First-principles data

We ran BEEF-vdW on WB2 (R-3m) and found that its c33 is 897.1 GPa, its c44 is 284.5 GPa, its Poisson's ratio (Voigt–Reuss–Hill average) is 0.184, its polycrystalline P-wave velocity is 7.356 km/s, its aggregate shear-wave velocity V_S is 4.575 km/s and its Debye characteristic temperature from elastic data is 705.6 K.
When cubic Ca₂ZrTaO₆ (#225) is calculated with DFT (PBEsol), the volume per atom is 13.2 Å³/atom.
We ran MACE-MPA-0 (machine-learned potential) on Ge4Sn2SeTe5 (P3m1) and found that its K_0 is 28 GPa.
When cubic calcium titanium sulfide (#221) is calculated with r2SCAN+rVV10, the volume per atom is 20.9 Å³/atom.
We ran SevenNet-l3i5 (machine-learned potential) on hexagonal CeNiHg (#189) and found that its formation energy from the elements is -0.34 eV/atom.
We ran hybrid DFT (HSE06) on Al2B2P3Sb (P3m1) (remark: doubtful: it includes the strain energy of another functional's geometry) and found that its formation energy from the elements is -0.08 eV/atom.
We ran MACE-MPA-0 (machine-learned potential) on CsRbNiC2 (P-6m2) and found that its formation energy from the elements is 0.13 eV/atom.
When hexagonal Fe₆AlSi (#187) is calculated with PET-OMat-S (machine-learned potential), the c44 is 43.20 GPa, the Poisson's ratio (Voigt–Reuss–Hill average) is 0.334, the polycrystalline P-wave velocity is 5.725 km/s, the aggregate shear-wave velocity V_S is 2.855 km/s and the Debye characteristic temperature from elastic data is 420.4 K.